| Formula | Symmetry | System | Functional | Remark | Result |
|---|---|---|---|---|---|
| AuAl in the amorphous state | - | melted and then quenched | PBEsol | a learned potential made the glass | Al–Al distance of closest approach 2.66 Å; separation of the closest Al–Au pair 2.45 Å; Au–Au distance of closest approach 2.70 Å |
| Mo3Al | Pm-3n | randomly located aluminum vacancy defects (V_Al), 25% of Al sites, equivalent to 6.2 per 100 total lattice sites | PBEsol | - | closest Al···Al contact 4.11 Å; minimum interatomic distance r_min for Al-Mo pairs 2.70 Å; closest Mo···Mo contact 2.36 Å |